Within HSE06, ordered BaMg₁.₅Zn₀.₅ (space group R3̄m) is found to have a formation energy from the elements of -0.07 eV per atom.

Within HSE06, InGaB₃Sb₅ (space group Cm) (remark: doubtful: it includes the strain energy of another functional's geometry) is found to have a formation energy from the elements of 0.27 eV per atom.